| formula | space group | functional | remark | result |
|---|---|---|---|---|
| GaNbO4 | Cmcm | vdW-DF-C09 | - | directionally averaged hole effective mass (harmonic mean) 1.341 m_e |
| LuO4Sb | I4_1/a | AM05 | doubtful | directionally averaged hole effective mass (harmonic mean) 4.623 m_e |
| F5K4Tl | I4 | PBEsol | doubtful | directionally averaged hole effective mass (harmonic mean) 1.166 m_e |
| AuLa2LiO2Se2 | P-4m2 | MGGAC | - | directionally averaged hole effective mass (harmonic mean) 0.656 m_e |
| Na2HfWO6 | R-3 | PBEsol | doubtful | directionally averaged hole effective mass (harmonic mean) 4.115 m_e |
| ordered Mg0.5Cd0.25Zn0.25O | P-42m | PBEsol+U | - | directionally averaged hole effective mass (harmonic mean) 0.732 m_e; VRH shear modulus G 34.85 GPa; Young's modulus E in the Hill approximation 95.34 GPa; single-crystal elastic constant C11 145.8 GPa; single-crystal elastic constant C12 109.8 GPa |
| AlMnSn | I4mm | LDA | doubtful | directionally averaged hole effective mass (harmonic mean) 1.253 m_e |
| AlGaMgSe2Te2 | P1 | r2SCAN | - | directionally averaged hole effective mass (harmonic mean) 0.946 m_e |